DFT results

1. Sr2Ru3O8 [C2/m, #12], (110) surface: r2SCAN meta-GGA surface energy 1.0 J/m²
2. HfTi2C [Cmmm, #65], (010) surface: r2SCAN meta-GGA surface energy 2.0 J/m²
3. Au2RhIn [P4/mmm, #123], (106) surface: r2SCAN meta-GGA surface energy 1.0 J/m²
4. ZnSnSbP [Cc, #9], (11-1) surface: r2SCAN+rVV10 (remark: may be polar) surface energy 0.8 J/m²
5. Ti3GaO [Cmcm, #63], (001) surface: r2SCAN meta-GGA surface energy 2.0 J/m²
6. CaC2O2N2 [R3c], (11-20) surface: r2SCAN meta-GGA surface energy 0.9 J/m²
7. TiV5 [P-1], (010) surface: r2SCAN meta-GGA surface energy 2.5 J/m²
8. LiYAsH [P4/nmm, #129], (111) surface: r2SCAN+rVV10 surface energy 1.2 J/m²
9. Hg2Cd2ZnTe5 [Cm], (010) surface: r2SCAN+rVV10 surface energy 0.3 J/m²
10. MgBeTe2 [I-42d], (114) surface: r2SCAN meta-GGA surface energy 0.5 J/m²
11. Nb4GaC2 [P63/mmc, #194], (20-21) surface: r2SCAN meta-GGA surface energy 2.5 J/m²
12. CaPt2In7 [I4/mmm, #139], (116) surface: r2SCAN+rVV10 surface energy 1.0 J/m²